{"compound": "monoclinic ruthenium cobalt nickel silicide (RuCoNi6Si8)", "space_group": "Pm", "system": "Al_Si (site 7 of 8), 1 in 16", "method": "rev-vdW-DF2", "electronic density of states near the Fermi level (within about 0.4 eV) [states/eV per atom]": 0.288}
{"compound": "triclinic ordered ReS1.5Se0.5", "space_group": "P-1", "system": "2D slab, 1 layer", "method": "LDA", "conduction-band effective mass [mₑ]": 0.60}
{"compound": "Ti2ZrCoRh2", "space_group": "I4mm", "method": "r²SCAN", "magnetic moment per atom [μ_B/atom]": 0.1}
{"compound": "Heusler ScPd2In", "space_group": "Fm-3m", "system": "(110) surface, 6.9 Å film", "method": "HSE06", "calculated bandgap energy [eV]": 0.0}
{"compound": "rhombohedral palladium telluride (Pd3Te4)", "space_group": "R-3m", "system": "(10-11) slab, 10.5 Å film", "method": "PBEsol", "surface energy γ [J m⁻²]": 0.8}
{"compound": "Sr3Ag8In3", "space_group": "C2/m", "system": "Sn substituting for In (next to 6 Ag and 2 In), 1 in 6", "method": "r2SCAN+D3(BJ)", "electronic density of states near the Fermi level (within about 0.4 eV) [states/eV per atom]": 0.432}
{"compound": "CsK2At3", "space_group": "P-3m1", "system": "(11-20) surface, 10.4 Å film", "method": "r2SCAN+D3(BJ)-ATM+SOC", "remark": "doubtful: it includes the strain energy of another functional's geometry", "surface energy γ [J m⁻²]": 0.2}
{"compound": "niobium ruthenium telluride (Nb2RuTe4)", "system": "(110)-oriented film, about 11 Å thick (on the ordered crystal's own axes), with Se for the outermost Te", "method": "r²SCAN", "electronic density of states near the Fermi level (within about 0.2 eV) [states/eV per atom]": 0.315}
{"compound": "C40 CrSi2", "space_group": "P6222", "system": "Fe substituting for Si, 1 in 18", "method": "PBEsol+DMFT", "largest long-lived d-shell local moment in the paramagnetic state [μ_B]": 2.100, "largest instantaneous d-electron local moment [μ_B]": 2.436}
{"compound": "Ti-Pd-In compound TiPdIn", "system": "(10-10)-oriented film, about 8 Å thick", "method": "LDA", "electron work function [eV]": 5.1}
{"compound": "monoclinic InGa5PAs5", "space_group": "Pm", "system": "Zn_Ga (site 4 of 5), 1 in 10", "method": "optB88-vdW", "remark": "doubtful: it includes the strain energy of another functional's geometry", "substitutional energy [eV]": 0.6}
{"compound": "rhombohedral Ti2SbTe2", "space_group": "R-3m", "system": "neutral V_Te, 35-atom cell, from the pure elements", "method": "r2SCAN+D3(BJ)+SOC", "remark": "doubtful: it includes the strain energy of another functional's geometry", "formation energy [eV]": 2.8}